{"formula": "cubic Ge3Y4", "sg": "I-43d", "xc": "revTPSS", "net magnetic moment μ [μB/atom]": 0.0}
{"formula": "cubic Al31Sn", "sg": "Pm-3m", "xc": "r2SCAN", "net magnetic moment μ [μB/atom]": 0.0}
{"formula": "tetragonal B4Co4LuZr", "sg": "P4/mmm", "xc": "r2SCAN", "net magnetic moment μ [μB/atom]": 0.0}
{"formula": "TiNiSi-type NbOsSi", "xc": "r2SCAN", "net magnetic moment μ [μB/atom]": 0.0}
{"formula": "gray As", "sg": "R-3m", "xc": "r2SCAN+D4", "net magnetic moment μ [μB/atom]": 0.0}
{"formula": "zircon-type O4ScV", "sg": "I41/amd", "xc": "r2SCAN+U", "net magnetic moment μ [μB/atom]": 0.0}
{"formula": "monoclinic Fe4O9Ti2", "sg": "Cc", "xc": "r2SCAN", "net magnetic moment μ [μB/atom]": 0.0}
{"formula": "tetragonal Be3Rh4Si", "sg": "I4/mmm", "xc": "r2SCAN", "net magnetic moment μ [μB/atom]": 0.0}
{"formula": "hexagonal C2FKO6Pb2", "sg": "P63/mmc", "xc": "r2SCAN+rVV10", "net magnetic moment μ [μB/atom]": 0.0}
{"formula": "orthorhombic AlCrMgS4", "sg": "Imma", "xc": "HSE06", "net magnetic moment μ [μB/atom]": 0.0}
{"formula": "cubic Ag3S4Ta", "sg": "P-43m", "xc": "r2SCAN", "net magnetic moment μ [μB/atom]": 0.0}
{"formula": "orthorhombic AlCuSeTe", "sg": "I212121", "xc": "HSE06", "net magnetic moment μ [μB/atom]": 0.0}
{"formula": "Cu2ZnSiTe3S", "sg": "Cm", "xc": "HSE06", "net magnetic moment μ [μB/atom]": 0.0}
{"formula": "Cs3LaV2O8", "sg": "P-3m1", "xc": "r2SCAN", "net magnetic moment μ [μB/atom]": 0.0}
{"formula": "orthorhombic Bi2CsNa5", "sg": "Immm", "xc": "r2SCAN+rVV10", "net magnetic moment μ [μB/atom]": 0.0}
{"formula": "DyCrO4", "sg": "I41/amd", "xc": "HSE06", "remark": "4f moments left out", "net magnetic moment μ [μB/atom]": 0.2}